Q: What does SevenNet-0 (machine-learned potential) give for In1 Sn1 [P4/mmm] (uniaxial [100] strain of +2%)?
A: The volume is 27.7 Å³ per atom.